We ran r2SCAN meta-GGA on a 2D sheet of In₂Bi₂Sb₂Te₉ and found that its E_vac − E_CBM is 4.7 eV.
When a Zn₅MgO₆(100) slab (space group C2/m, monoclinic) (12.8 Å film) is calculated with r²SCAN+D4, the E_vac − E_CBM is 3.5 eV.
When a sheet of CuTeSeCl (space group P21/c) (1 layer) is calculated with r²SCAN+D4, the E_vac − E_CBM is 4.3 eV.
We ran rVV10 on a 2D sheet of ruthenium diselenide (space group C2/m, monoclinic) (1 layer) and found that its E_vac − E_CBM is 4.5 eV.
We ran DFT (PBEsol) on a Cu₂ThBa₂S₅(010) slab (space group C2/m, monoclinic) (6.1 Å film) and found that its E_vac − E_CBM is 3.3 eV.
We ran r²SCAN+D3(BJ) on a 2D sheet of RhPoAt (space group C2/m, monoclinic) (2 layers) and found that its E_vac − E_CBM is 4.1 eV.
We ran rVV10 on a 2D sheet of Ga₅InTeSe₅ (space group Cm, monoclinic) (2 layers) (remark: doubtful) and found that its E_vac − E_CBM is 4.5 eV.
We ran TM on an ordered Mg₀.₂Cd₀.₂Zn₀.₆Te(010) slab (space group Imm2, orthorhombic) (8.8 Å film) and found that its E_vac − E_CBM is 3.4 eV.